Computed values

At the optB88-vdW level, Ti4MoWAl6 (space group C2/m) (+1.6% uniaxial strain along [010], other dimensions held) shows a density of states within about 0.4 eV of the Fermi energy of 0.624 states/eV per atom.
According to vdW-DF2, Mo2S8WZr (space group P-6m2, no. 187) has a density of states within about 0.4 eV of the Fermi energy of 0.166 states/eV per atom.
According to r²SCAN, Al8YZr3 (space group R3m, no. 160) has a density of states within about 0.4 eV of the Fermi energy of 0.368 states/eV per atom.
At the GGA-PBEsol level, Eu2O2Se (space group P-3m1, no. 164) shows a density of states within about 0.4 eV of the Fermi energy of 2.119 states/eV per atom, a DOS spin polarization near E_F of 97.09 %, a maximum zone-centre vibrational frequency of the computational cell of 440.3 cm^-1 and a largest atomic spin magnetic moment of 6.136 μ_B.
At the r²SCAN level, CuHfTaZr (space group I4/mmm, no. 139) shows a density of states within about 0.4 eV of the Fermi energy of 0.869 states/eV per atom and a maximum zone-centre vibrational frequency of the computational cell of 188.8 cm^-1.
At the r2SCAN+SOC level, Ge5Pb (space group P63mc, no. 186) shows a density of states within about 0.4 eV of the Fermi energy of 0.146 states/eV per atom.
At the HSE level, NiRu2Sc3 (space group P4/mmm, no. 123) shows a density of states within about 0.4 eV of the Fermi energy of 0.372 states/eV per atom.
According to GGA-PBEsol, B4MnZr2 (space group Immm, no. 71) has a density of states within about 0.4 eV of the Fermi energy of 0.496 states/eV per atom, a DOS spin polarization near E_F of 10.88 %, a modulus of rigidity (Hill average) of 117.8 GPa, a Hill-averaged Young's modulus of 292.7 GPa, a maximum zone-centre vibrational frequency of the computational cell of 919.5 cm^-1 and a largest atomic spin magnetic moment of 1.975 μ_B.
At the HSE level, C2SiTi2V (space group P63mc, no. 186) shows a density of states within about 0.4 eV of the Fermi energy of 0.315 states/eV per atom.
At the r²SCAN level, HfNb2Rh6Zn3 (space group Immm, no. 71) shows a density of states within about 0.4 eV of the Fermi energy of 0.568 states/eV per atom and a maximum zone-centre vibrational frequency of the computational cell of 228.8 cm^-1.
According to r²SCAN, Ag5Al4La2Pt (space group Cmmm, no. 65) has a density of states within about 0.4 eV of the Fermi energy of 0.526 states/eV per atom, a maximum zone-centre vibrational frequency of the computational cell of 304.5 cm^-1 and a LaAg3Al2–LaPt3Al2 mixing energy (P6/mmm endmembers as reference) of 9.922 meV per atom.
Experiment gives unstrained MnPd (CuAuI type, P4/mmm) an ordered moment of 4.4 μB (for Mn, 298 K, neutron diffraction). At the SCAN level, L10 MnPd (space group P4/mmm, no. 123) (uniaxial strain ∥ [110]: -2.25%, transverse dimensions constant) shows a density of states within about 0.4 eV of the Fermi energy of 0.412 states/eV per atom and a largest atomic spin magnetic moment of 4.156 μ_B.